Computed values

At the DFT (r2SCAN) level, rhombohedral LaCaPTe (R3m) shows a calculated density of 4.645 g/cm3, a mean nearest-neighbour distance of 3.029 angstrom, a lattice constant a of 4.385 angstrom, a lattice parameter c of 21.74 angstrom and an average nearest-neighbor distance at the 6-coordinate P site of 2.985 angstrom.
At the DFT (r2SCAN) level, trigonal Ga5InSb3As3 (P3m1) shows a calculated density of 5.446 g/cm3, a mean nearest-neighbour distance of 2.535 angstrom, a lattice constant a of 4.215 angstrom, a lattice parameter c of 20.88 angstrom and an average nearest-neighbor distance at the 4-coordinate Sb site of 2.640 angstrom.
According to DFT-PBEsol, tetragonal Li2Cs2SeTe (P4mm) has a calculated density of 4.340 g/cm3, a mean nearest-neighbour distance of 3.041 angstrom, a lattice constant a of 4.808 angstrom, a lattice parameter c of 8.046 angstrom and a mean radius of the first coordination shell around the cesium site of 3.800 angstrom.
According to DFT (r2SCAN), CSi3 (P2/m) has a calculated density of 2.930 g/cm3, a mean nearest-neighbour distance of 1.925 angstrom, a lattice constant a of 5.644 angstrom, a lattice parameter b of 3.022 angstrom, a lattice parameter c of 6.401 angstrom and a β angle of the conventional unit cell of 91.78 degrees.
At the DFT-PBEsol level, Ba2SrZr3O9 (P3m1) shows a calculated density of 5.978 g/cm3, a mean nearest-neighbour distance of 2.238 angstrom, a lattice constant a of 5.890 angstrom, a lattice parameter c of 7.212 angstrom and an average nearest-neighbor distance at the 6-coordinate Zr site of 2.082 angstrom.
At the hybrid DFT (HSE06) level, Mg2ZrTi3O10 (Cm) shows a calculated density of 3.899 g/cm3, a mean nearest-neighbour distance of 1.909 angstrom, a lattice constant a of 9.869 angstrom, a lattice parameter b of 3.790 angstrom, a lattice parameter c of 10.10 angstrom and a β angle of the conventional unit cell of 91.17 degrees.
Experimentally, Ag3Al (Mn type (cP20), P4332) has a density of 8.7 g/cm³. At the DFT (r2SCAN) level, rhombohedral Ag3Al intermetallic (R-3m) shows a calculated density of 8.656 g/cm3, a mean nearest-neighbour distance of 2.803 angstrom, a lattice constant a of 2.909 angstrom, a lattice parameter c of 27.54 angstrom and an average nearest-neighbor distance at the 12-coordinate Ag site of 2.889 angstrom.
At the r2SCAN+rVV10 level, orthorhombic ordered Hf3Te0.5Se1.5 (Amm2) shows a calculated density of 10.72 g/cm3, a mean nearest-neighbour distance of 2.761 angstrom, a lattice constant a of 5.050 angstrom, a lattice parameter b of 5.047 angstrom and a mean radius of the first coordination shell around the hafnium site of 3.109 angstrom.
At the hybrid DFT (HSE06) level, cubic ordered RbCl0.25Br0.75 (Pm-3m) (uniaxially strained by -2.4% along [110]) shows a calculated density of 3.141 g/cm3, a mean nearest-neighbour distance of 3.436 angstrom, a minimum first-shell coordination distance d_min of Cl of 3.436 angstrom, a distance from Cl to its farthest first-shell neighbor of 3.456 angstrom and a mean transverse normal strain of 0.761 %.
According to DFT (r2SCAN), orthorhombic In2B3P5 (Imm2) has a calculated density of 4.291 g/cm3, a mean nearest-neighbour distance of 2.084 angstrom, a lattice constant a of 3.480 angstrom, a lattice parameter b of 18.64 angstrom, a lattice parameter c of 4.974 angstrom and an average nearest-neighbor distance at the 4-coordinate In site of 2.492 angstrom.
According to DFT (r2SCAN), orthorhombic Hg2ZnCdSTe3 (Amm2) has a calculated density of 6.639 g/cm3, a mean nearest-neighbour distance of 2.614 angstrom, a lattice constant a of 4.442 angstrom, a lattice parameter b of 8.896 angstrom, a lattice parameter c of 12.58 angstrom and an avg. distance from Hg to its 4 NNs of 2.770 angstrom.
At the DFT (r2SCAN) level, monoclinic ordered Mo0.5W0.5S3 (C2/m) shows a calculated density of 5.081 g/cm3, a mean nearest-neighbour distance of 2.263 angstrom, a lattice constant a of 9.827 angstrom, a lattice parameter b of 6.790 angstrom, a lattice parameter c of 5.609 angstrom and a β angle of the conventional unit cell of 124.5 degrees.
At the DFT (r2SCAN) level, rhombohedral TiSiCSn (R3m) shows a calculated density of 4.742 g/cm3, a mean nearest-neighbour distance of 2.096 angstrom, a lattice constant a of 3.346 angstrom, a lattice parameter c of 22.40 angstrom and an average nearest-neighbor distance at the 4-coordinate Ti site of 2.710 angstrom.
At the DFT (r2SCAN) level, monoclinic HgCdSr4P2As2 (Pm) shows a calculated density of 4.859 g/cm3, a mean nearest-neighbour distance of 2.714 angstrom, a lattice constant a of 7.838 angstrom, a lattice parameter b of 4.321 angstrom, a lattice parameter c of 9.185 angstrom and a β angle of the conventional unit cell of 105.9 degrees.
According to DFT (r2SCAN), Sc4OSe3 (Cmmm) has a calculated density of 4.966 g/cm3, a mean nearest-neighbour distance of 2.460 angstrom, a lattice constant a of 7.481 angstrom, a lattice parameter b of 10.55 angstrom, a lattice parameter c of 3.666 angstrom and an average nearest-neighbor distance at the 6-coordinate O site of 2.346 angstrom.
At the DFT-PBEsol level, Ta5Cu (P4/mmm) shows a calculated density of 16.10 g/cm3, a mean nearest-neighbour distance of 2.771 angstrom, a lattice constant a of 3.288 angstrom, a lattice parameter c of 9.236 angstrom and an average nearest-neighbor distance at the 8-coordinate Cu site of 2.726 angstrom.